SrGa2P2 in R-3m by PET-OMat-S (machine-learned potential) -> VRH shear modulus G 44.53 GPa, VRH-averaged elastic modulus E 107.4 GPa, C11 128.2 GPa, C12 25.58 GPa, C13 31.53 GPa, C33 113.5 GPa
tetragonal LaAg₄Zn₂ in No. 139 by PET-OMat-S (machine-learned potential) -> VRH shear modulus G 21.36 GPa, VRH-averaged elastic modulus E 58.79 GPa, C11 109.9 GPa, C12 82.91 GPa, C13 45.90 GPa, C33 144.3 GPa
rhombohedral ordered Sr₁.₇₅Ca₀.₂₅As in No. 160 by PET-MAD-S 1.6 (machine-learned potential) -> VRH shear modulus G 16.07 GPa, VRH-averaged elastic modulus E 39.34 GPa, C11 50.72 GPa, C12 17.58 GPa, C13 7.75 GPa, C33 47.35 GPa
rhombohedral NbMoCuAl₃ in No. 160 by PET-OMAD-S (machine-learned potential) -> VRH shear modulus G 98.54 GPa, VRH-averaged elastic modulus E 244.5 GPa, C11 283.9 GPa, C12 84.67 GPa, C13 87.09 GPa, C33 331.5 GPa
tetragonal BaSr₂CaPt in No. 123 by MACE-MPA-0 (machine-learned potential) -> VRH shear modulus G 11.97 GPa, VRH-averaged elastic modulus E 30.70 GPa, C11 49.28 GPa, C12 10.14 GPa, C13 13.29 GPa, C33 39.76 GPa
monoclinic Sr₂MgPbTe₄ in No. 10 by PET-OMAD-S (machine-learned potential) -> VRH shear modulus G 21.10 GPa, VRH-averaged elastic modulus E 53.16 GPa, ν_VRH 0.260, polycrystalline longitudinal sound velocity 3.354 km/s, transverse elastic wave velocity in the polycrystal 1.911 km/s, Debye temperature ΘD from the average sound velocity 197.3 K
hexagonal ZrPd₂In in No. 194 by PET-OMAD-S (machine-learned potential) -> VRH shear modulus G 41.41 GPa, VRH-averaged elastic modulus E 113.1 GPa, C11 209.8 GPa, C12 119.0 GPa, C13 95.89 GPa, C33 224.5 GPa
Cd3ZnS2Te2 in Pmm2 by Stillinger-Weber (force field) -> VRH shear modulus G 26.57 GPa, VRH-averaged elastic modulus E 68.61 GPa, ν_VRH 0.291, polycrystalline longitudinal sound velocity 4.085 km/s, transverse elastic wave velocity in the polycrystal 2.217 km/s, Debye temperature ΘD from the average sound velocity 243.3 K
Li2Mg2AlGaO6 in C2 by PBEsol -> VRH shear modulus G 114.4 GPa, VRH-averaged elastic modulus E 274.0 GPa, ν_VRH 0.198, polycrystalline longitudinal sound velocity 8.605 km/s, transverse elastic wave velocity in the polycrystal 5.283 km/s
cubic BaSrGe₂O₆ in No. 225 by rigid-ion Morse (force field) -> VRH shear modulus G 101.9 GPa, VRH-averaged elastic modulus E 260.1 GPa, ν_VRH 0.276, polycrystalline longitudinal sound velocity 7.035 km/s, transverse elastic wave velocity in the polycrystal 3.912 km/s, Debye temperature ΘD from the average sound velocity 572.5 K
orthorhombic PtSiGe in No. 31 by MACE-MPA-0 (machine-learned potential) -> VRH shear modulus G 46.43 GPa, VRH-averaged elastic modulus E 124.5 GPa, highest zone-center phonon frequency of the computed cell 375.9 cm^-1, ν_VRH 0.340, polycrystalline longitudinal sound velocity 4.483 km/s, transverse elastic wave velocity in the polycrystal 2.205 km/s
monoclinic CuAu₂Ag₆Sn₃ in No. 12 by PET-OMAD-S (machine-learned potential) -> VRH shear modulus G 17.39 GPa, VRH-averaged elastic modulus E 49.30 GPa, highest zone-center phonon frequency of the computed cell 160.9 cm^-1, ν_VRH 0.417, polycrystalline longitudinal sound velocity 3.289 km/s, transverse elastic wave velocity in the polycrystal 1.238 km/s